Computed values

transition-state theory on r2SCAN+rVV10 with PBEsol's prefactor run on individual tungsten adatom on a two-monolayer pseudomorphic iridium film on Rh(111) (remark: not checked against measurements; the program warned about an electronic state; the slab's magnetism may be an artefact; the added element's arrangement is assumed) finished: rate per path of hopping in the easiest direction (25 °C) = 34 s⁻¹, rate per path of hopping in the easiest direction (100 °C) = 5400 s⁻¹, rate per path of hopping in the easiest direction (250 °C) = 1.7e+06 s⁻¹, rate per path of hopping in the easiest direction (400 °C) = 4.2e+07 s⁻¹
r²SCAN run on monoclinic HfO2 [P21/c], Ti on Hf's site next to a vacancy of O, in its lowest form at each charge (remark: not checked against measurements) finished: relaxation volume (charge 0) = -3.2 Å³
HSE06-D3(BJ)//r2SCAN+rVV10 run on pristine anatase TiO₂(101), reaction SiH3* → SiH2* + H* (further dissociation; following SiH3(NiPr2) → SiH3* + NiPr2*; the grafted Si is bonded to one O of the surface), 1.16 nm² supercell (remark: not checked against measurements) finished: activation barrier = 0.95 eV, reverse barrier = 0.02 eV
r²SCAN run on an O vacancy near the interface of Al2O3 on Ge(001), 0.4 Å into the amorphous Al2O3 from interface 1, the upper (001) face of Ge against Al2O3, total charge +1, reaction: H in the O vacancy → the vacancy + H on a nearby anion (remark: one path at one site in one model; an end point may not be fully relaxed; may include a change elsewhere in the stack; the products have a lower arrangement; HSE06 and r2SCAN have different tops; not checked against measurements) finished: reverse barrier = 1.27 eV
PBE0-D3(BJ)//ωB97X-D3(BJ) run on gas-phase ligand exchange Sc(MeCp)3 + Al(CH3)3 → Sc(MeCp)2(CH3) + Al(MeCp)(CH3)2 (remark: not checked against measurements) finished: transition-state enthalpy at 298 K (relative to the separated reactants, singlet path, step 1 of 2) = 0.7 kJ/mol
r²SCAN run on polar orthorhombic (Pca21) ZrO₂ with Sc on 12.5% of the cation sites and compensating vacancies on 3.12% of the O sites, (111) epitaxial film, biaxial strain of 0%, alloy modelled by one Zr₂₈Sc₄O₆₂ SQS, spatially uniform switching via a tetragonal structure (remark: not checked against measurements; the polar phase is strongly distorted) finished: switching barrier = 12.3 meV per formula unit, energy of the reversed state relative to the start, with the dopants left in place = 5.7 meV per formula unit, spontaneous polarization (half the charge switched along c) = 39.0 μC/cm²
r²SCAN run on an N vacancy with added 2 H near the interface of Al2O3 on GaN(0001), 1.5 Å into the GaN from interface 1, the Ga face, (0001), of GaN against Al2O3 (remark: one site in one model; the defect moves or rebonds away from this site; includes a wider rearrangement of the stack; not checked against measurements) finished: binding energy (positive if bound) relative to 2 free H atoms (charge +2 before and after) = 3.65 eV, binding energy (positive if bound) relative to 2 free H atoms (charge +1 before and after) = 3.62 eV, binding energy (positive if bound) relative to 2 free H atoms (Fermi level at the CBM of GaN) = 3.79 eV
r²SCAN run on N vacancy near the interface of SiO2 on Si3N4 (model 2), 0.0 Å into the a-Si₃N₄ from interface 1 (remark: one site in one model; the same calculation in HSE06 missed its lab check) finished: transition level above valence band of amorphous Si3N4 (0/-1) = 2.17 eV
r²SCAN run on beta-silicon nitride, Si–Al defect pair (Si_N–Al_Si), N site in a shell of 3 Si, mean radius 1.74 Å, charge states 0 and -1 with net moments of 0 μB and 1 μB respectively, the 0 state being metastable (remark: one charge is never the lowest (negative U); the pair isn't bound at some charges; such values missed their lab check) finished: relaxation energy (charge 0, from the geometry of charge -1) = 1.12 eV, Huang Rhys factor (charge 0, from the geometry of charge -1) = 23, effective phonon energy (charge 0, along the 0/-1 configuration coordinate) = 42 meV, relaxation energy (charge -1, from the geometry of charge 0) = 1.26 eV, Huang Rhys factor (charge -1, from the geometry of charge 0) = 28, effective phonon energy (charge -1, along the 0/-1 configuration coordinate) = 40 meV
r²SCAN run on MgO [Fm-3m], Li on Mg's site next to interstitial H, charge 0, Cs symmetry, atom: the defect's Li, with 1 H and 5 O as neighbours finished: on-site force constant (stiffest axis, with all other atoms held) = 9.83 eV/Å², on-site force constant (middle axis, with all other atoms held) = 3.77 eV/Å², on-site force constant (softest axis, with all other atoms held) = 2.53 eV/Å²
ωB97X-D3(BJ) run on saddle point for the gas-phase MoCl₃F₂ + HF → MoCl₂F₃ + HCl protonolysis reaction, doublet pathway finished: Mo-Cl distance (breaking bond) = 2.57 Å, Mo-Cl Mayer bond order (breaking bond) = 0.58, H-F distance (breaking bond) = 1.29 Å, H-F Mayer bond order (breaking bond) = 0.30, Mo-F distance (forming bond) = 2.05 Å, Mo-F Mayer bond order (forming bond) = 0.51
r²SCAN run on InSb (F-43m) with Zn on 6.25% of the In sites (9.0×10²⁰ cm⁻³), periodic array of neutral dopants, at the undoped r2SCAN+rVV10 lattice, no spin-orbit coupling (remark: the same calculation in HSE06 missed its lab check) finished: calculated change in the band gap on doping (between the host-like band edges) = 0.006 eV
optB86b-vdW on r2SCAN geometries run on ZrN (zirconium mononitride) [Fm3̄m, cubic], vacancy-mediated Bi diffusion, at a Zr lattice site with a paired Zr vacancy, rich limits bounded by the pure elements or by spontaneously forming vacancies, no competing compounds included (remark: the same calculation in r2SCAN missed its lab check; diffusion in real samples may be far faster) finished: activation energy of diffusion with equilibrium vacancies (Zr-rich) = 6.80 eV, activation energy of diffusion with equilibrium vacancies (N-rich) = 3.98 eV
HSE06 ΔSCF on r2SCAN+rVV10 geometries run on silanol-terminated SiO₂ (α-cristobalite, (101) face) with 4.9 single ≡Si–OH sites per nm², N atom (in a molecule with no bond to the surface; bonded to 2 H and C; accepting an H bond from O, donating an H bond to O) of intact adsorbed MeNH2, coverage 0.61 × 10¹⁴ cm⁻² (remark: its lab check passed, but had no case like this) finished: core-level N 1s binding energy (from the vacuum level of the adsorbate-free surface, calibrated to one measured line) = 405.59 eV
PW6B95-D3(BJ)//ωB97X-D3(BJ) run on gas-phase protolysis Ti(CH3)2Cp2 + CH3OH → Ti(CH3O)(CH3)2Cp + CpH (remark: the same calculation in ωB97M-V missed its lab check on activation energies; part of the path wasn't followed, so the barrier may be higher) finished: activation enthalpy at 298 K (from separated reactants, singlet path) = 88.2 kJ/mol
B3LYP-D4/C-PCM run on cleavage of the Si–O bond in Si(CH₃)(OH)₂-OSiH₃, a molecular model of low-k organosilicate glass, by the F⁻ ion in water, 4 additional explicit H₂O, etchant at 1 mol L⁻¹, associative reaction path (remark: this method missed its lab check) finished: Gibbs energy rise at 25 °C (between the two points that set ωB97M-V's barrier) = 75.2 kJ/mol